Computed values

Q: What does r²SCAN+rVV10 give for the (213̄4) face of CrHo₃O₆ (R3̄) (remark: 4f levels left out)?
A: The semilocal electron affinity is 1.21 eV and the semilocal ionisation energy is 4.16 eV.

Q: What does r²SCAN give for Nb₃Ge₂ (P4/mbm)?
A: The volume is 16.7 Å³ per atom.

Task: estimate the r²SCAN result for In₄NiSr (Cmcm).
Answer: bulk modulus 56 GPa

Task: estimate the r²SCAN result for the (112̄0) face of Ga₄Co₅Mn (R3̄m) (slab: large).
Answer: adsorption energy of C by r2SCAN 1.979 eV, adsorption energy of CH3 by r2SCAN 0.28 eV and adsorption energy of C less that of CH3 by r2SCAN 1.70 eV

Q: What does r²SCAN give for GaNi₂Zr₂Sb (I4̄2d) (temperature: 300, doping: 20)?
A: The complexity factor with 10²⁰ electrons per cm³ at 300 K is 4.5, the ratio of the best axis's peak power factor with electrons at 300 K to the worst axis's at that doping is 1.1, the complexity factor with 10²⁰ holes per cm³ at 300 K is 5.5 and the ratio of the best axis's peak power factor with holes at 300 K to the worst axis's at that doping is 3.1.

Q: What does r²SCAN give for an interstitial copper atom (Cuᵢ) in Zr₅N₆ (C2/m) (remark: with the framework broken)?
A: The binding energy of one added Cu atom is -0.38 eV.

Task: estimate the r²SCAN result for V₂Ba₂O₇ (P1̄).
Answer: density 4.50 g/cm³, energy above competing phases -19 meV/atom and cohesive energy 6.08 eV/atom

Q: What does HSE06 give for Ca2Cu2HfS5 (C2/m)?
A: The formation energy is -1.54 eV per atom.